{"formula": "AgMnO3", "sg": "Im-3, cubic", "xc": "r2SCAN+U", "volume [Å³ per atom]": 10.3}
{"formula": "Y6PtSe2S3", "sg": "C2/m, monoclinic", "xc": "DFT-r2SCAN", "elastic constant (C46) [GPa]": -10.0}
{"formula": "Zr2AlSb3", "sg": "P-4m2, tetragonal", "case": "121Sb nuclear gamma resonance (NGR) spectrum", "xc": "DFT-r2SCAN", "mean isomer shift against InSb [mm/s]": 0.79}
{"formula": "ThNbC2", "sg": "Pnma", "xc": "DFT-r2SCAN", "colour CIELAB (L*)": 72, "colour CIELAB (a*)": 0.00, "colour CIELAB (b*)": 1, "colour CIELAB (C*)": 1}
{"formula": "ScMnB4", "sg": "Pbam, orthorhombic", "xc": "DFT-r2SCAN", "resistivity times mean free path along worst axis [×10⁻¹⁶ Ω m²]": 26.6}
{"formula": "Ta4Nb4Ru", "sg": "I4/mmm, tetragonal", "xc": "DFT-r2SCAN", "plasma frequency [eV]": 5.58, "rms Fermi velocity [×10⁵ m/s]": 4.55, "resistivity times mean free path [×10⁻¹⁶ Ω m²]": 8.24, "lowest plasma frequency [eV]": 4.66, "highest plasma frequency [eV]": 7.07, "resistivity times mean free path along best axis [×10⁻¹⁶ Ω m²]": 5.07}
{"formula": "Ca3Mg2Pt3", "sg": "P6_3/mcm, hexagonal", "xc": "DFT-r2SCAN", "resistivity times mean free path along worst axis [×10⁻¹⁶ Ω m²]": 36.3}
{"formula": "Y2Mo2Ge2C", "sg": "C2/m, monoclinic", "xc": "DFT-r2SCAN", "band centre from the Fermi level (filled shells, Ge 4p) [eV]": -3.19, "electrons per atom (filled shells, C 2p)": 3.2, "band centre from the Fermi level (filled shells, C 2p) [eV]": -3.55}